Calculated properties

Within r2SCAN, an In atom (bonded to 5 O at 2.02 to 2.15 Å) in a-InGaZnO (In:Ga:Zn = 2:1:1) (no defects, quench #7) (remark: such values missed their lab check, which had only other elements; a learned potential made the glass) is found to have a C_Q(¹¹⁵In) of -50 MHz and a quadrupolar asymmetry parameter η$_Q$ of 0.86.

Within HSE06 on r2SCAN geometries, an In atom (bonded to 6 O; 3.69 Å from the defect) at interstitial H (charge -1; as H on metal; nearest metals Zn at 1.7 Å, Zn at 1.9 Å, In at 2.2 Å, Ga at 2.7 Å and Ga at 3.1 Å) in InGaZnO$_4$ quenched into the amorphous state at 3 K ps⁻¹ (remark: such values missed their lab check, which had only other elements; a learned potential made the glass; usually not the lowest form at this charge; includes a lasting rearrangement of the glass) is found to have a C_Q(¹¹⁵In) of -156 MHz.

An In atom (bonded to 6 O; 3.54 Å from the defect) at interstitial H (charge -1; as H on metal; nearest metals Ga at 1.6 Å, Ga at 2.0 Å, Ga at 2.8 Å, In at 3.2 Å and In at 3.2 Å) in amorphous In-Ga-O with In:Ga = 1:1 was studied in LAK on r2SCAN geometries (remark: such values missed their lab check, which had only other elements; a learned potential made the glass; usually not the lowest form at this charge), where its C_Q(¹¹⁵In) equals -153 MHz.

Within LAK on r2SCAN geometries, an In atom (bonded to 5 O; 3.99 Å from the defect) at interstitial H (charge +1; as a hydroxyl; nearest metals In at 2.7 Å, In at 2.7 Å, In at 2.7 Å, In at 2.8 Å and In at 2.9 Å) in In$_2$O$_3$ with an amorphous structure (remark: such values missed their lab check, which had only other elements; a learned potential made the glass) is found to have a C_Q(¹¹⁵In) of -72 MHz.

Within r2SCAN with semicore states, an In atom (bonded to 5 O at 2.07 to 2.28 Å) in a-InGaZnO (In:Ga:Zn = 3:1:2) (no defects, quench #7) (remark: such values missed their lab check, which had only other elements; a learned potential made the glass) is found to have a C_Q(¹¹⁵In) of -233 MHz.

An In atom (bonded to 5 O; 3.83 Å from the defect) at an O vacancy holding two H (charge 0; as two H on metals; the missing O was bonded to 1 In and 2 Ga; nearest metals Ga at 1.9 Å, Ga at 2.0 Å, In at 2.3 Å, In at 3.2 Å and Ga at 3.2 Å) in amorphous In-Ga-O with In:Ga = 3:1 was studied in LAK on r2SCAN geometries (remark: such values missed their lab check, which had only other elements; a learned potential made the glass), where its C_Q(¹¹⁵In) equals 247 MHz.

An In atom (bonded to 5 O; 3.84 Å from the defect) at an O vacancy holding one H (charge +1; as H on metal; the missing O was bonded to 1 In and 2 Ga; nearest metals Ga at 1.8 Å, In at 2.2 Å, Ga at 2.9 Å, Ga at 3.4 Å and Ga at 3.6 Å) in a-InGaZnO (In:Ga:Zn = 2:3:1) was studied in r2SCAN (remark: such values missed their lab check, which had only other elements; a learned potential made the glass; includes a lasting rearrangement of the glass), where its C_Q(¹¹⁵In) equals -117 MHz and its quadrupolar asymmetry parameter η$_Q$ equals 0.57.

An In atom (neighbours O at 2.05, 2.07, 2.13 and 2.14 Å; H at 2.00 Å; nearest metal In at 3.30 Å; 2.0 Å from the defect) at interstitial H (charge -1; as H on metal; nearest metals In at 2.0 Å, In at 2.0 Å, In at 2.3 Å, Zn at 3.0 Å and Zn at 3.0 Å) in a-InGaZnO (In:Ga:Zn = 4:2:3) was studied in HSE06 on r2SCAN geometries (remark: such values missed their lab check, which had only other elements; a learned potential made the glass; usually not the lowest form at this charge; includes a lasting rearrangement of the glass), where its C_Q(¹¹⁵In) equals -235 MHz and its quadrupolar asymmetry parameter η$_Q$ equals 0.37.